First-principles data

* clean GaAs(110) surface after addition of 1.5 Cl/nm², recoil ejection of AsCl from the surface, 1.35 nm² cell, 0 K, one simulation of a 6.19 eV kick along the outward normal to the whole AsCl unit, which is anchored by 3 As-Ga bonds and whose As sits 1.99 Å below the top atom: r²SCAN molecular dynamics surface-normal KE of AsCl at 201.25 fs 0.32 eV, surface-normal KE of AsCl at 277.16 fs 0.21 eV